Calculated properties

compound, functional, remark, "energy change of the surface reaction, each species adsorbed on its own [eV]"
the reaction cyclo[C(CH2CH3)(O)CHCCHCHCH]* → CH3CH2C(O)CHCCHCHCH* on Ru(0001), rev-vdW-DF2, not checked against measurements, -0.66
"H-transfer step from adsorbed CH3NCH to the Mo(111) surface, CH3NCH* → CH3NC* + H*", rev-vdW-DF2, not checked against measurements, -0.39